Computed values

Q: What does HSE06+D3(BJ) give for a near-interface Mo vacancy in the amorphous SiO2/monolayer MoS2 stack (3.1 Å deep in single-layer MoS2 (interface 1), S-coordinated site, CN = 6) (remark: one site in one model; shallow levels aren't counted; includes a wider rearrangement of the stack; the carrier is trapped on other atoms nearby; a broken-symmetry spin state)?
A: The q_stable at E_F = E_V(monolayer MoS2) is 1 e and the most stable charge state for E_F at the CBM of single-layer MoS2 is -2 e.

Q: What does TASK give for V_S near the a-HfO2/1L-MoS2 interface (1.5 Å deep in single-layer MoS2 (interface 1), Mo-coordinated site, CN = 3) (remark: one site in one model; shallow levels aren't counted; a nearby site is lower; a lower state of another sort isn't counted; a broken-symmetry spin state)?
A: The q_stable at E_F = E_V(monolayer MoS2) is 1 e and the most stable charge state for E_F at the CBM of single-layer MoS2 is -1 e.

Task: estimate the TASK result for Mo-on-Al substitution near the interface between an amorphous Al2O3 overlayer and a MoS2 monolayer (z = 5.0 Å into a-Al2O3 (z = 0 at interface 1), bonding neighbors: 4 O) (remark: one site in one model; shallow levels aren't counted; includes a wider rearrangement of the stack).
Answer: q_stable at E_F = E_V(monolayer MoS2) 2 e and most stable charge state for E_F at the CBM of single-layer MoS2 1 e